Simulation summary

crystal, symmetry, case, theory, remark, result
reaction TaHCp2(NH)* → TaHCp2* + NH* on N-terminated ε-TaN(10-11), -, -, harmonic transition-state theory on rev-vdW-DF2, this method missed its lab check on barriers, "200 °C forward rate constant, log10(k/s⁻¹) 6.1; 300 °C forward rate constant, log10(k/s⁻¹) 7.4; 400 °C forward rate constant, log10(k/s⁻¹) 8.3"
wurtzite ZnO(10-10) face after fluorination to 11.9 F atoms per nm², -, "surface Zn atom (bonded to 2 O and 2 F, and to F of the adsorbate; 2.7 Å below the adsorbate-free surface's top heavy atom) beside reacted ClF3 (split into ClF2 (on O and Zn) and F (on Zn)), coverage 0.75 × 10¹⁴ cm⁻²", PBEsol ΔSCF on r²SCAN+rVV10 geometries, "its lab check passed, but had no case like this; the surface is metastable, as it has a lower form; other products may be lower", XPS chemical shift of Zn 2p3/2 from the substrate component 0.84 eV
one adsorbed O atom on an Pt(100) substrate, -, -, transition-state theory on r²SCAN+rVV10, this method missed its lab check on barriers, k_hop per path along the easiest direction (T = 25 °C) 1.2e+08 s⁻¹; k_hop per path along the easiest direction (T = 100 °C) 1.1e+09 s⁻¹; k_hop per path along the easiest direction (T = 250 °C) 1.2e+10 s⁻¹; k_hop per path along the easiest direction (T = 400 °C) 4.9e+10 s⁻¹
MgO, Fm-3m, "B on Mg's site next to B on Mg's site, charge 0, atom: Mg with 6 O at 1.97 to 2.13 Å and 1 B at 2.48 Å, 2.5 Å from the defect", HSE06 ΔSCF on r²SCAN geometries, "such values missed their lab check, which had only other elements; the frozen core may make Mg's shifts 10 to 20% too large", binding-energy shift of the Mg 2p photoemission peak from its position in the defect-free material -0.24 eV
AlClI2 adsorbed on Al/Cu-terminated θ-CuAl2(101), -, -, rev-vdW-DF2, "this method missed its lab check; some starts fell apart, so it may be short-lived", "Ead (negative = bound) -1.87 eV; ΔEf [Al(s), HCl(g), HI(g), H2(g) reference] -4.67 eV"
amorphous In-Ga-Zn oxide (In:Ga:Zn = 2:3:1), -, "Ga atom (bonded to 5 O; 3.75 Å from the defect) at an O vacancy (charge +2; the missing O was bonded to 1 In and 2 Ga; nearest metals In at 2.0 Å, Ga at 2.3 Å, Ga at 2.5 Å, Ga at 3.5 Å and Ga at 3.7 Å)", DFT-r2SCAN, "not checked against measurements; a learned potential made the glass; includes a lasting rearrangement of the glass; without the cell's charged background, about 0.2 eV higher per unit of positive charge; with the core hole its sign may differ", "Ga 1s BE shift (initial state only) vs. mean Ga BE of the defect-free film 0.71 eV; Ga 1s binding energy shift in the initial-state approximation, relative to the same atom without the defect 0.21 eV"
monoclinic HfO2, P21/c, "Ba on Hf's site next to interstitial F, charge -3, on the O site with 3 Hf at 2.04 to 2.14 Å, atom: Ba with 7 O at 2.39 to 2.65 Å and 1 F at 2.54 Å, part of the defect", DFT-r2SCAN, -, ground-state q_Bader(Ba) 1.57 e
"amorphous mixed oxide of indium, gallium and zinc in the atomic proportions 2:2:1", -, "In atom (with a share of the trapped electrons; neighbours O at 2.07, 2.26, 2.37 and 2.56 Å; nearest metal In at 2.82 Å; 3.34 Å from the defect) at interstitial H (charge -1; as a hydroxyl; nearest metals In at 2.6 Å, Ga at 2.7 Å, In at 2.8 Å, Ga at 2.8 Å and In at 2.8 Å)", LAK ΔSCF on r²SCAN geometries, "not checked against measurements; a learned potential made the glass; metals trap two of the electrons, and in HSE06 such forms are almost never as stable as charge +1; includes a lasting rearrangement of the glass; without the cell's charged background, about 0.2 eV higher per unit of positive charge", indium 3d core-level binding energy minus its mean value in the film without defects -0.46 eV